Compound & Symmetry & Case & Functional & Result \\
\hline
C40 vanadium disilicide & - & -1.2% [11-20] uniaxial strain & CHGNet 0.3.0 (machine-learned potential) & lowest optical phonon frequency at Γ (imaginary shown as negative) 84.05 1/cm \\
TiIr7 & Fm-3m, No. 225 & under biaxial strain of -2% in the (001) plane & DFT-HSE06 & lowest optical phonon frequency at Γ (imaginary shown as negative) 105.8 1/cm \\
ordered In0.5Al0.5Bi & P-4m2, No. 115 & - & PET-OMAD-S (machine-learned potential) & lowest optical phonon frequency at Γ (imaginary shown as negative) 28.72 1/cm \\
KAgO2 & C2/m, No. 12 & - & DFT-PBEsol & lowest optical phonon frequency at Γ (imaginary shown as negative) 100.0 1/cm; orientationally averaged electronic relative permittivity εr,∞ 4.835; long-wavelength refractive index n∞ averaged over polarisation directions 2.199 \\
ordered Ba0.5Sr0.5F & R-3m, No. 166 & - & BLYP & lowest optical phonon frequency at Γ (imaginary shown as negative) 64.22 1/cm \\
ordered Rb0.5K0.5NaSe0.5S0.5 & Imm2, No. 44 & - & DFT-r2SCAN & lowest optical phonon frequency at Γ (imaginary shown as negative) 54.57 1/cm; orientationally averaged electronic relative permittivity εr,∞ 3.410; long-wavelength refractive index n∞ averaged over polarisation directions 1.847 \\
K3GeSe3 & C2/m, No. 12 & under biaxial strain of -2.4% in the (010) plane & DFT-PBEsol & lowest optical phonon frequency at Γ (imaginary shown as negative) 49.70 1/cm; orientationally averaged electronic relative permittivity εr,∞ 4.652; long-wavelength refractive index n∞ averaged over polarisation directions 2.157 \\
MgAl2TiO6 & R3, No. 146 & under uniaxial strain of -3.6% in the [0001] direction, other dimensions fixed & DFT-HSE06 & lowest optical phonon frequency at Γ (imaginary shown as negative) 268.9 1/cm \\
D022 VNi3 & I4/mmm & +0.75% biaxial strain in the (001) plane & PET-OMAD-S (machine-learned potential) & lowest optical phonon frequency at Γ (imaginary shown as negative) 212.7 1/cm \\
V3IrPt2 & C2/m, No. 12 & - & DFT-HSE06 & lowest optical phonon frequency at Γ (imaginary shown as negative) 80.75 1/cm \\
ordered HfS1.25Te0.75 & Pm, No. 6 & under uniaxial strain of +1.6% in the [100] direction, other dimensions fixed & rVV10 & lowest optical phonon frequency at Γ (imaginary shown as negative) 17.18 1/cm \\
Al2B3N5 & I-4m2, No. 119 & under 4 GPa & DFT-PBEsol & lowest optical phonon frequency at Γ (imaginary shown as negative) 203.5 1/cm; orientationally averaged electronic relative permittivity εr,∞ 4.795; long-wavelength refractive index n∞ averaged over polarisation directions 2.190; double refraction (ne − no) -0.016 \\